First-principles data

* InGaN2 (P3m1), (11-20) surface, 6.7 Å film: DFT-PBEsol ionisation energy 5.5 eV
* VCoNiSi3 (vanadium cobalt nickel silicide) (No. 160), neutral cobalt-on-silicon antisite (next to 3 Co and 1 Ni), 24-atom supercell: LAK computed maximum gap around the Fermi energy 0.323 eV, computed highest occupied to lowest unoccupied eigenvalue gap 0.323 eV
* Mg3GaAlO6 (R3m), neutral Ga vacancy, 44-atom cell: DFT-PBE net spin magnetic moment per cell 3 μ_B, maximum local spin moment 0.494 μ_B
* MnP-type NiSi (100) surface, 10.4 Å slab: revPBE (remark: doubtful: it includes the strain energy of another functional's geometry) surface formation energy 2.0 J/m2